Simulation summary

Formula	Symmetry	System	Theory	Result
RbMg4Sb3	P4/mmm	-	DFT-LDA	V/N 29.7 Å³ per atom
EuGe2-type barium disilicide	-	-	r2SCAN meta-GGA	DOS within ~0.2 eV of EF 0.277 states/eV per atom; ⟨vF⟩ 5.694 10⁵ m/s
Fe5Co2Pd	I-4m2, no. 119	+1.5% equibiaxial strain in (001)	DFT (PBEsol)	magnetization M 2.10 Bohr magnetons per atom
V2GaC	R-3m, no. 166	-	vdW-DF3-opt1	DOS within ~0.2 eV of EF 0.605 states/eV per atom; ⟨vF⟩ 3.221 10⁵ m/s